orthorhombic Hf3TiVN5 (Imm2) by PBE (remark: doubtful) → density of states within about 0.2 eV of the Fermi energy 0.560 states/eV per atom